Compound, Symmetry, Case, Theory, Remark, Result
Al3Ta, I4/mmm, D022 structure, RPBE, not checked against measurements, Schottky defect formation energy per formula unit (defects far apart) 5.19 eV; antisite pair formation energy (defects far apart) 3.33 eV; Al Frenkel pair formation energy (defects far apart) 5.27 eV; Ta Frenkel pair formation energy (defects far apart) 7.58 eV
Al2Cu, "I4/mcm, No. 140", -, RPBE, not checked against measurements, Schottky defect formation energy per formula unit (defects far apart) 3.06 eV; antisite pair formation energy (defects far apart) 1.15 eV; Cu Frenkel pair formation energy (defects far apart) 1.79 eV; Al Frenkel pair formation energy (defects far apart) 2.96 eV
Al3Hf, I4/mmm, D022 structure, r2SCAN, not checked against measurements, Schottky defect formation energy per formula unit (defects far apart) 8.65 eV; antisite pair formation energy (defects far apart) 3.28 eV; Al Frenkel pair formation energy (defects far apart) 3.11 eV; Hf Frenkel pair formation energy (defects far apart) 5.72 eV
Mo5Si3, "I4/mcm, No. 140", -, r2SCAN, not checked against measurements, Schottky defect formation energy per formula unit (defects far apart) 10.17 eV; antisite pair formation energy (defects far apart) 2.83 eV; Mo Frenkel pair formation energy (defects far apart) 7.28 eV; Si Frenkel pair formation energy (defects far apart) 6.47 eV
NbSi2, "P6_222, No. 180", -, RPBE, not checked against measurements, Schottky defect formation energy per formula unit (defects far apart) 6.63 eV; antisite pair formation energy (defects far apart) 6.34 eV; Nb Frenkel pair formation energy (defects far apart) 7.88 eV; Si Frenkel pair formation energy (defects far apart) 5.42 eV